First-principles data

C_N (site 1 of 8) in TiMo₃N₄ (P3m1, trigonal) (12.5% C) was studied in MS-B86bl, where its density of states within about 0.4 eV of the Fermi level equals 0.386 states/eV per atom.
Within PET-OMat-S (machine-learned potential), Zr4InSiC2 (P-6m2) is found to have a formation energy of -0.77 eV/atom.
ScCrO3 (Pnma) was studied in DFT-r2SCAN (remark: not the ground state), where its formation energy equals -3.13 eV/atom.
SrGa₆ (P4/nbm, tetragonal) was studied in DFT-r2SCAN (remark: doubtful), where its density of states within about 0.4 eV of the Fermi level equals 0.258 states/eV per atom.
VCuAl (P4/nmm, tetragonal) was studied in DFT-r2SCAN, where its formation energy equals -0.22 eV/atom.
CoVO₄ (C2/m, monoclinic) was studied in PET-OMat-S (machine-learned potential), where its volume equals 11.0 Å³/atom.
Zr₂AuAg (P4/mmm, tetragonal) was studied in DFT-r2SCAN, where its density of states within about 0.4 eV of the Fermi level equals 1.016 states/eV per atom.
Within DFT-HSE06, SrHfPd₂ (P4/mmm, tetragonal) is found to have a density of states within about 0.2 eV of the Fermi level of 0.481 states/eV per atom and a mean Fermi velocity of 5.597 10⁵ m/s.